DFT-r2SCAN gives Al3Cu2Zn [Cmcm, orthorhombic] a net moment of 0.00 μB per atom.

r2SCANh predicts that HInSiSr [P3m1, trigonal] has a net moment of 0.00 μB per atom.

r2SCAN+rVV10 gives P-Cu2S4W a net moment of 0.00 μB per atom.

DFT-HSE06 gives Lu2O4Sr [Pnma, orthorhombic] a net moment of 0.00 μB per atom.

HSEsol gives Ba2Li5Sb3 [R3m, rhombohedral] a net moment of 0.00 μB per atom.

r2SCAN+U predicts that LiFeO2 [Pnnm] has a net moment of 0.00 μB per atom.

DFT-r2SCAN gives defect chalcopyrite Ga2HgS4 a net moment of 0.00 μB per atom.

DFT-r2SCAN predicts that CuNiO2 [R-3m, rhombohedral] has a net moment of 0.25 μB per atom.

DFT-r2SCAN gives CoCs2I6K [Fm-3m, cubic] a net moment of 0.00 μB per atom.

DFT-r2SCAN predicts that BeNi2Re2Si [Cmcm, orthorhombic] has a net moment of 0.00 μB per atom.

DFT-r2SCAN predicts that Ga3NiU [I4mm, tetragonal] has a net moment of 0.00 μB per atom.

r2SCAN+D4 predicts that P4S10 [R-3, rhombohedral] has a net moment of 0.00 μB per atom.

DFT-r2SCAN predicts that CCu3Re4 [P-6m2, hexagonal] has a net moment of 0.00 μB per atom.

DFT-PBE predicts that TaNb2SiB [Pmc21] has a net moment of 0.00 μB per atom.

DFT-r2SCAN gives Ca2VSbO6 [Cmc21] a net moment of 0.00 μB per atom.

r2SCAN+rVV10 predicts that Cr3Li3S8V2 [P-3m1, trigonal] has a net moment of 0.56 μB per atom.

DFT-r2SCAN predicts that CdInNi2 [Fm-3m, cubic] has a net moment of 0.00 μB per atom.

DFT-PBE predicts that trirutile O6Sb2Zn has a net moment of 0.00 μB per atom.

DFT-r2SCAN predicts that ThNi4Zn [F-43m] has a net moment of 0.00 μB per atom.

DFT-r2SCAN gives B4Os3Sc [Cmcm, orthorhombic] a net moment of 0.00 μB per atom.

r2SCAN+U gives Mn19O20 [I222, orthorhombic] a net moment of 0.08 μB per atom.

HSEsol gives K3P [P6_3/mmc, hexagonal] a net moment of 0.00 μB per atom.

r2SCAN+rVV10 gives CoNiSb2 [P-3m1] a net moment of 0.00 μB per atom.

DFT-r2SCAN gives AlF3 [P6/mmm] a net moment of 0.00 μB per atom.